DFT results

PBEsol+D3(BJ) predicts that K2NiF4-type Ca2SiO4 (I4/mmm) (+1.6% uniaxial strain along [110]) has a direction-averaged optical dielectric constant of 3.796 and a direction-averaged n(0) of 1.948. Experiment gives unstrained Ca2SiO4 (larnite) a refractive index of 1.715 (at 589 nm, single tabulated value).
DFT-HSE06 predicts that Ga₂Al₂TeSe₅ (P1) has a ΔE_f of -0.78 eV/atom.
DD-RSH-CAM gives MgLu₂HfO₆ (R3) a calculated band gap E_g of 7.86 eV.
DFT (LDA) predicts that Mg₃InAlS₆ (R3m) has a calculated band gap E_g of 0.76 eV.
DFT (LDA) gives Zn₂GeO₄ (Imma) (remark: doubtful: it includes the strain energy of another functional's geometry) a ΔE_f of -1.85 eV/atom.
MS-B86bl gives PdGaO₂ (R3̄m) an average volume per atom of 11.5 Å³ per atom.
optB86b-vdW gives TiW₅Sb₂ (P4̄m2) a D(E) averaged from about 0.2 eV below to about 0.2 eV above E_F of 0.545 states/eV per atom.
GFN1-xTB (tight binding) gives In4AsP3 (Pm-3m) (+2% uniaxial strain along [110]) a lowest zone-center optical phonon frequency (negative if imaginary) of 30.37 cm^-1.
MACE-MPA-0 (machine-learned potential) gives Ti5NbC2N4 (Amm2) an average volume per atom of 10.8 Å³ per atom.
DFT-HSE06 gives HfTi2Cu3 (P-3m1) (on the lattice of HfTi2Zn3) a magnetic moment per atom of 0.54 μB per atom.
DFT (LDA) gives Ta₃Pt₄Cu (Pmmm) (remark: doubtful: it includes the strain energy of another functional's geometry) a ΔE_f of -0.50 eV/atom.
PET-OMat-S+D3(BJ) (machine-learned potential) predicts that In₂S₂Se (R3̄m) (remark: without LO-TO splitting) has a highest-frequency Γ mode without LO–TO splitting of 279 cm^-1.
GAM gives Mg₃HgS₄ (P4̄3m) (external pressure of 2 GPa) a calculated lowest direct band-gap energy E_dir of 2.322 eV.
DFT-r2SCAN gives V3Hg (Pm-3n) a D(E) averaged from about 0.2 eV below to about 0.2 eV above E_F of 0.883 states/eV per atom, an electron spin polarization in an energy window around E_F of -13.78 % and a highest spin moment of any atom of 0.754 Bohr magnetons.
SevenNet-l3i5 (machine-learned potential) gives ZnGaNO (Pca2₁) an average volume per atom of 12.1 Å³ per atom.
PET-MAD-S 1.6+D3(BJ) (machine-learned potential) gives Bi₄P₂S₃ (P3̄m1) an average volume per atom of 25.2 Å³ per atom.
PET-MAD-S 1.6 (machine-learned potential) gives TiV₂ (I4/mmm) a lowest zone-center optical phonon frequency (negative if imaginary) of 199.4 cm^-1.
rev-vdW-DF2 gives r-BN (R3m) a lowest zone-center optical phonon frequency (negative if imaginary) of 741.0 cm^-1.
HSE03 gives SrNi₂Ge₂ (Fmmm) an average volume per atom of 17.9 Å³ per atom.
PET-MAD-S 1.6 (machine-learned potential) gives Ti₂CSi (Pmc2₁) a lowest zone-center optical phonon frequency (negative if imaginary) of 218.2 cm^-1.
DFT-PBEsol predicts that CsNaSn₂O₃ (C2) has an isotropic aggregate V_S of 1.235 km/s and a θ_D from the mean sound velocity of 143.0 K.
DFT-r2SCAN predicts that Ti₂MoB₆ (P6/mmm) has a ΔE_f of -0.87 eV/atom.
PET-OMat-S (machine-learned potential) gives AgCuZnSiTe₄ (I4̄) a modulus of rigidity (Hill average) of 20.79 GPa, an E_VRH of 53.94 GPa, an elastic constant C11 of 62.66 GPa, an elastic constant C12 of 32.72 GPa, an elastic constant C13 of 36.52 GPa and an elastic constant C33 of 63.01 GPa.
GLLB-SC predicts that Ca₂OTe (P4/nmm) has an average electron effective mass of 0.37 m_0.
DFT-HSE06 gives Nb₄Cr (R3̄m) a D(E) averaged from about 0.2 eV below to about 0.2 eV above E_F of 0.651 states/eV per atom, a modulus of rigidity (Hill average) of 50.69 GPa, an E_VRH of 139.8 GPa, an elastic constant C11 of 254.6 GPa, an elastic constant C12 of 161.7 GPa and an elastic constant C13 of 167.1 GPa.
DFT (LDA) gives Mn₂Al (I4/mcm) (remark: not the ground state; doubtful) a D(E) averaged from about 0.2 eV below to about 0.2 eV above E_F of 1.111 states/eV per atom.
PET-OMAD-S (machine-learned potential) gives CaLaAgCu (F-43m) (remark: without LO-TO splitting) a highest-frequency Γ mode without LO–TO splitting of 169 cm^-1.
DFT-r2SCAN gives Ru₂RhAl₃ (Cmmm) an average volume per atom of 13.2 Å³ per atom.
MACE-MPA-0 (machine-learned potential) predicts that SrO₃ (Aea2) (remark: doubtful: it relaxed to a cell whose proportions differ from the given one's by over 8%; without LO-TO splitting) has a highest-frequency Γ mode without LO–TO splitting of 863 cm^-1.
AM05 gives Hf₂S (P3̄m1) an average volume per atom of 18.7 Å³ per atom.
DFT-HSE06 predicts that BaAg₂NbS₄ (I222) has a D(E) averaged from about 0.2 eV below to about 0.2 eV above E_F of 0.374 states/eV per atom.
DFT-PBEsol predicts that Ti₂AgAl₈ (P4/mmm) has a bulk modulus K of 101 GPa.